First-principles data

According to DFT (LDA), perovskite SrHfO3 with 1 Bi for Sr and 1 K for Sr in 8 formula units (lowest arrangement found, stress-free, space group Pm, pseudocubic axes a ≤ b ≤ c, single domain at 0 K and fixed strain) (remark: the same calculation in r2SCAN+rVV10 missed its lab check; the cell is polar, so this may be a frozen ferroelectric's response) has a lowest principal static permittivity of 33.0, a middle principal static permittivity of 37.4 and a highest principal static permittivity of 42.9.
At the DFT-PBEsol level, perovskite BaTiO3 with 1 Y for Ba and 1 Al for Ti in 8 formula units (one quasi-random cell, stress-free, space group Cm, pseudocubic axes a ≤ b ≤ c, single domain at 0 K and fixed strain) (remark: the same calculation in r2SCAN+rVV10 missed its lab check; the cell is polar, so this may be a frozen ferroelectric's response) shows a lowest principal static permittivity of 38.4, a middle principal static permittivity of 124 and a highest principal static permittivity of 178.